Simulation summary

## HfFeCo (Imma)
r2SCAN meta-GGA results
largest atom-resolved magnetic moment: 2.51 μB
magnetization: 0.80 T
magnitude of the spin polarization at the Fermi level: 32 %
ferromagnetic stabilization energy relative to the lowest competing magnetic order: 58 meV per magnetic atom

## europium(II) metaborate (Pbcn)
r2SCAN+U, with Eu²⁺ and U = 5 eV results
position of the lowest unoccupied 4f level (r2SCAN+U): 13.6 eV
highest filled 4f level in r2SCAN+U: 3.0 eV